Calculated properties

Within r2SCAN+rVV10, the (114) surface of KSrLa3Te10 (space group I4mm) is found to have a surface energy σ of 0.50 J/m².
Within r2SCAN+rVV10, Ba4As3 (space group I-43d) is found to have an enthalpy of formation of -1.32 eV/atom.
Sc3ZnAl7Ge (space group P-1) was studied in DFT-r2SCAN, where its bulk resistivity at room temperature equals 11.4 micro-ohm cm.
Within DFT-r2SCAN, ordered In0.5Al0.5O (space group Fd-3m, cubic) is found to have a total magnetic moment per atom of 0.00 μ_B/atom.
CaTm5MgS8 (space group Immm, orthorhombic) was studied in DFT-r2SCAN, where its theoretical density equals 6.07 g/cm^3, its formation energy with respect to competing phases equals 19 meV atom⁻¹ and its DOS at the Fermi level equals 0.21 per eV per atom.
Within DFT-r2SCAN, silver metaantimonate (space group Fd-3m, cubic) is found to have a high-frequency relative permittivity of 4.26, a frequency of the lowest Γ-point optical mode of -39 cm^-1 and a max. Gamma-point phonon frequency (incl. LO/TO splitting) of 818 cm^-1.
Within DFT-HSE06, BeAlAsPo (space group R3m, rhombohedral) is found to have a calculated electronic band gap of 1.89 eV.
NiGeO3 (space group C2/c, monoclinic) was studied in r2SCAN+U, where its largest site-resolved magnetic moment equals 1.71 μB, its μ_0M_s equals 0.00 T and its ferromagnetic stabilization energy relative to the lowest competing magnetic order equals -4 meV per magnetic atom.
Within r2SCAN+rVV10, Zn3(CN2)2(OH)F (space group Imm2) is found to have a total magnetic moment per atom of 0.00 μ_B/atom.
Within strained cells' levels (r2SCAN, without spin-orbit coupling), germanium(II) sulfide (space group R-3m, rhombohedral) (temperature: 300, bands: hse06, carriers: holes, doping: 19) is found to have a deformation potential constant for holes of 5.4 eV.
Within DFT-r2SCAN, Ba6PdTi2O11 (space group Immm) is found to have an enthalpy of formation of -2.94 eV/atom.
MgPa2O6 (space group Immm, orthorhombic) was studied in DFT-HSE06, where its total magnetic moment per atom equals 0.00 μ_B/atom.